Computed values

| compound | space group | case | functional | magnetic moment of Au [μB] | relaxation volume [Å³] | shortest Au-Al distance [Å] | shortest Au-V distance [Å] |
|---|---|---|---|---|---|---|---|
| hexagonal vanadium aluminum carbide (V2AlC) | #194 | Au interstitial | r2SCAN meta-GGA | 0 | 21.0 | 2.24 | 2.74 |